DFT results

orthorhombic AlLa3Mg2Y3Zn3 in Imm2, no. 44 by MACE-MPA-0 (machine-learned potential) -> Hill shear modulus 23.36 GPa, aggregate Young's modulus Y (VRH) 59.91 GPa, νH 0.282, polycrystalline longitudinal elastic wave velocity vl 3.920 km/s, transverse acoustic velocity vT in polycrystalline form 2.159 km/s, ΘD (elastic) 240.7 K
orthorhombic Ag10AuPt in Fmmm, no. 69, +3% biaxial strain in the (100) plane by SOGGA -> density of states N(E) averaged over approximately EF ± 0.4 eV 0.285 states/eV per atom, average in-plane normal stress (+ tensile, − compressive) 5.961 GPa